Calculated properties

Within MS1, a substitutional Sc impurity at the Nb site (Sc_Nb) (8-fold site) in Nb3Ru4In in R-3m, no. 166 (1 in 12) (remark: doubtful: it includes the strain energy of another functional's geometry) is found to have a substitution energy of -1.51 eV.